How well do first-principles methods describe TbMn2O5 (Pbam)?

Density
- calculated, r2SCAN+U: 6.57 g/cm³
- lab: 6.52 g/cm³ (X-ray)